Computed values

crystal  symmetry  system  method  remark  result
LiNbO3-type InFeO3  R3c  +2% biaxial strain in the (11-20) plane, other dimensions held  SevenNet-l3i5 (machine-learned potential)  not the ground state  energy relative to the unstrained structure 9.937 meV per atom; average in-plane stress (tensile positive) 6.463 GPa
InGa3P2Sb2  R3m  -  SevenNet-0 (machine-learned potential)  -  mean atomic volume 26.7 Å^3/atom
Nb3TiO8  Immm  -1% equibiaxial strain in (001)  GGA-PBEsol  -  DOS within ~0.4 eV of EF 0.501 states/eV per atom; energy relative to the unstrained structure 4.246 meV per atom; average in-plane stress (tensile positive) -5.731 GPa
ordered VWS0.5Se3.5  P3m1  -  r²SCAN+D3(BJ)-ATM  -  net magnetic moment μ 0.16 μB/atom
ordered PtGe0.5Si0.5  Pmn21  +1% (010) biaxial strain, out-of-plane dimension fixed  PET-OMat-S (machine-learned potential)  -  energy relative to the unstrained structure 3.414 meV per atom; average in-plane stress (tensile positive) 3.266 GPa
CuMnB8  C2/m  under 6 GPa  GGA-PBEsol  -  net magnetic moment μ 0.05 μB/atom
wurtzite InAs  -  sheared by +1.5% between the [1-100] and [11-20] axes  GFN1-xTB (tight binding)  -  energy relative to the unstrained structure 0.287 meV per atom; shear stress component 0.216 GPa
fcc Ta  -  -  SCAN  doubtful: the cell is unstable against strain in DFT  elastic stiffness constant C11 90.88 GPa; elastic stiffness constant C12 255.4 GPa; elastic stiffness constant C44 28.89 GPa
ordered CdS0.5Te0.5  P3m1  +1.5% equibiaxial strain in (0001)  HSE  -  calculated band-gap energy 0.73 eV
Al2BiLaO6  R32  -  PBE0@PBE  -  calculated band-gap energy 4.58 eV
LaBi3O8  Cm  +1.5% biaxial strain in the (100) plane  r²SCAN  -  me* 1.84 mₑ
SnMn2BaO6  P4/mmm  under 3 GPa  GGA-PBEsol  -  mean atomic volume 11.1 Å^3/atom